DFT results

- La₄RuCu₃ (space group P4/mmm): r²SCAN mean La Bader volume 23.2 Å3, mean Ru Bader volume 26.1 Å3, mean Cu Bader volume 23.9 Å3
- Ba₃SrRe₂N₆ (space group P3̄m1): r²SCAN mean Ba Bader volume 27.5 Å3, mean Sr Bader volume 17.0 Å3, mean Re Bader volume 23.2 Å3, mean N Bader volume 19.1 Å3